Task: estimate the PBEsol on HSE06 geometries result for a Si dangling bond (backed by three O) with added Cl (charge 0; 2.9 Å into the amorphous SiO2 from the interface; nearest its centre are Si at 1.0 Å, Cl at 1.0 Å and O at 2.1 Å) in a stack of SiO2/Si(001) (remark: atoms' shifts narrowly missed their lab check; one small model of the interface).
Answer: defect-induced initial-state ΔEB(O 1s) for one atom at a distance of 4.6 Å from the defect center 0.05 eV

Q: What does PBEsol on r2SCAN geometries give for interstitial N (2.1 Å into the monoclinic HfO2(010) from the electrode's outer plane; nearest its centre are N at 0.0 Å, Ti at 2.1 Å and Hf at 2.2 Å) in a stack of m-phase HfO2(010) film between TiN(001) contacts (remark: atoms' shifts narrowly missed their lab check; one small model of the interface; the stack has a lower, rebuilt form; includes a wider rearrangement of the stack; atoms move off their sites)?
A: The defect-induced ΔEB(O 1s) (initial state, averaged over 2 atoms 2.9 Å from the defect center, higher of 2 distinct values there) is -0.30 eV, the initial-state N 1s core-level shift (CLS) in binding energy due to the defect for a single atom at 2.9 Å from its centre (lower in value of 2 inequivalent sites there) is -0.17 eV, the defect-induced initial-state N 1s binding-energy shift for one atom 2.9 Å from the defect center (higher-valued of 2 site types at that distance) is -0.08 eV, the initial-state N 1s core-level shift (CLS) in binding energy due to the defect for a single atom at 3.0 Å from its centre (lower in value of 2 inequivalent sites there) is -0.19 eV, the defect-induced initial-state N 1s binding-energy shift for one atom 3.0 Å from the defect center (higher-valued of 2 site types at that distance) is -0.13 eV and the defect-induced initial-state ΔEB(O 1s) for one atom at a distance of 3.0 Å from the defect center is 0.49 eV.

Task: estimate the PBEsol on HSE06 geometries result for an O vacancy (charge +2; 0.5 Å into the monoclinic HfO2 from the interface; nearest its centre are O at 2.1 Å, Hf at 2.3 Å and Hf at 2.5 Å) in a stack of monoclinic HfO2(001)/amorphous SiO2 stack (remark: atoms' shifts narrowly missed their lab check; one small model of the interface; atoms move off their sites).
Answer: defect-induced initial-state ΔEB(O 1s) for one atom at a distance of 3.2 Å from the defect center 1.02 eV, defect-induced initial-state ΔEB(Si 2p) for one atom at a distance of 3.2 Å from the defect center 1.06 eV, defect-induced initial-state ΔEB(O 1s) for one atom at a distance of 3.5 Å from the defect center 0.42 eV, defect-induced initial-state ΔEB(O 1s) for one atom at a distance of 3.6 Å from the defect center 0.73 eV and defect-induced initial-state ΔEB(Hf 4f) for one atom at a distance of 3.7 Å from the defect center 0.50 eV

Q: What does PBEsol on HSE06 geometries give for a Si dangling bond (backed by three C) with added F (charge 0; 0.1 Å into the 4H-SiC from the interface at the Si face (0001) of 4H-SiC; nearest its centre are Si at 0.8 Å, F at 0.8 Å and C at 2.2 Å) in a stack of SiO2 on 4H-SiC(0001) and (000-1) (model 2) (remark: atoms' shifts narrowly missed their lab check; one small model of the interface)?
A: The defect-induced ΔEB(O 1s) (initial state, averaged over 2 atoms 3.1 Å from the defect center, higher of 2 distinct values there) is -0.06 eV, the defect-induced Si 2p core-level binding energy shift (initial-state approximation, mean of 2 atoms at 3.1 Å from the defect centre) is 0.04 eV, the defect-induced initial-state ΔEB(Si 2p) for one atom at a distance of 3.2 Å from the defect center is -0.05 eV, the defect-induced initial-state ΔEB(O 1s) for one atom at a distance of 3.3 Å from the defect center is -0.13 eV, the defect-induced initial-state ΔEB(Si 2p) for one atom at a distance of 3.4 Å from the defect center is -0.03 eV and the defect-induced initial-state ΔEB(Si 2p) for one atom at a distance of 3.5 Å from the defect center is -0.07 eV.